tetragonal palladium silver antimonide Pd5Ag2Sb (I4/mmm) / DFT-r2SCAN / rigidity modulus: 41 GPa / modulus of elasticity: 111 GPa
SrCu3Ga2 (Cmcm) / DFT-r2SCAN / rigidity modulus: 35 GPa / modulus of elasticity: 91 GPa
CeNiAl (P-62m) / DFT-r2SCAN / rigidity modulus: 42 GPa / modulus of elasticity: 111 GPa
HfNbC2 (R-3m) / r2SCAN+rVV10 / rigidity modulus: 211 GPa / modulus of elasticity: 508 GPa
orthorhombic Zr5Ge2Sb2 (Cmcm) / DFT-r2SCAN / rigidity modulus: 78 GPa / modulus of elasticity: 193 GPa
triclinic Cs3Cu4Hg(SO4)8 (P1) / r2SCAN+U / rigidity modulus: 18 GPa / modulus of elasticity: 47 GPa
half-Heusler LuPtSb / r2SCAN+rVV10 / rigidity modulus: 58 GPa / modulus of elasticity: 150 GPa
cubic intermetallic Rh2CrIn (Fm-3m) / DFT-r2SCAN / rigidity modulus: 40 GPa / modulus of elasticity: 112 GPa
tetragonal intermetallic PuPd8 (I4/mmm) / DFT-r2SCAN / rigidity modulus: 44 GPa / modulus of elasticity: 120 GPa
Bi3ScO6 (R-3) / DFT-r2SCAN / rigidity modulus: 28 GPa / modulus of elasticity: 73 GPa
cubic palladium platinum antimonide PdPt6Sb (Fm-3m) / DFT-r2SCAN / rigidity modulus: 44 GPa / modulus of elasticity: 124 GPa
monoclinic Mg2GaPN4 (Pc) / r2SCAN+rVV10 / rigidity modulus: 97 GPa / modulus of elasticity: 245 GPa
LiLaAs (P-6m2) / r2SCAN+rVV10 / rigidity modulus: 47 GPa / modulus of elasticity: 114 GPa
Sr3Al2O6 (R3c) / DFT-r2SCAN / rigidity modulus: 47 GPa / modulus of elasticity: 122 GPa
monoclinic copper niobium telluride CuNbTe2 (P2_1/m) / DFT-r2SCAN / rigidity modulus: 40 GPa / modulus of elasticity: 101 GPa
cubic titanium indium oxide Ti6In2O (Fm-3m) / DFT-r2SCAN / rigidity modulus: 59 GPa / modulus of elasticity: 154 GPa